Calculated properties

According to r2SCAN, CaNi4Si2 (P4_2/mnm, tetragonal) has an elastic constant C11 of 205 GPa, an elastic constant C12 of 111 GPa, an elastic constant C13 of 127 GPa, an elastic constant C33 of 241 GPa, an elastic constant C44 of 95.8 GPa and an elastic constant C66 of 111 GPa.
According to r2SCAN, LaCuSi3 (I4mm, tetragonal) has an interband imaginary permittivity ε″ at 3 eV of 19 and an interband imaginary permittivity ε″ at 5 eV of 7.6.
According to r2SCAN shifted to the HSE06 gap, Rb2IF7 (C2/c) has an energy at which direct absorption first reaches 1 per micrometre of 4.96 eV, a computed absorption onset relative to the band gap of 0.00 eV, an energy at which direct absorption first reaches 10 per micrometre of 4.97 eV, a linear absorption coefficient (direct transitions, 589 nm) of 0.00 per μm and a theoretical maximum power conversion efficiency of a 0.5 μm thick solar cell from direct absorption of 0.0 %.
According to r2SCAN, BaPt2In2 (I4/mmm) has a D_calc of 9.95 g/cm3.